Calculated properties

Ir₂MoTa (space group Pmmm); DFT (LDA) (remark: doubtful: it includes the strain energy of another functional's geometry); formation energy from the elements: -0.4 eV/atom
Ni2In-type GaPtMn; PET-OMat-S (machine-learned potential); formation energy from the elements: -0.5 eV/atom
Tl4InBr3I2 (space group C2/m); DFT (LDA); formation energy from the elements: -0.9 eV/atom
IrPbRbH₆ (space group F4̄3m); DFT (LDA); formation energy from the elements: -0.2 eV/atom
MoN₂ (space group Fd3̄m); hybrid DFT (HSE06); formation energy from the elements: 0.0 eV/atom
CaRbSbCl₆ (space group P312); DFT (r2SCAN); formation energy from the elements: -1.9 eV/atom
Na2InLaIBr5 (space group P1); DFT (r2SCAN); formation energy from the elements: -1.8 eV/atom
Zn₄In₃MgCa₂ (space group C222); DFT (PBEsol); formation energy from the elements: -0.3 eV/atom
TaVGe₄ (space group C2/m); optB88-vdW (remark: doubtful: it includes the strain energy of another functional's geometry); formation energy from the elements: -0.1 eV/atom
AlMgB₄ (space group P6/mmm); RPA@r²SCAN; formation energy from the elements: -0.2 eV/atom
ordered La₃N₂Se₀.₅S₀.₅ (space group C2/m); DFT (LDA); formation energy from the elements: -1.8 eV/atom
PbCd₂SSeTe (space group I4mm); DFT (PBEsol); formation energy from the elements: -0.4 eV/atom